DFT results

B6P5As (space group Cm)
functional: optB88-vdW
remark: doubtful
electron effective mass: 0.32 mₑ

YAlN2 (space group I41/amd)
functional: MS2
electron effective mass: 0.34 mₑ

LiMg6GaO8 (lithium magnesium gallium oxide) (space group P4/mmm)
functional: PBE
electron effective mass: 0.43 mₑ

ordered In0.75Al0.25N (space group Pm), uniaxial strain ε = -2% along [100]
functional: r2SCAN
electron effective mass: 0.11 mₑ

InGa2YN4 (indium gallium yttrium nitride) (space group P-42m)
functional: LDA
electron effective mass: 0.18 mₑ

Cd5HgS6 (cadmium mercury sulfide) (space group P3m1), +3.38% [0001]/[11-20] shear strain
functional: r2SCAN
electron effective mass: 0.13 mₑ

zincblende Si0.5Ge0.5 (space group F-43m), (001)-plane biaxial strain: -0.75%
functional: WC
electron effective mass: 0.27 mₑ

ScTaO4 (scandium tantalum oxide) (space group Cmc21)
functional: PBE
electron effective mass: 2.06 mₑ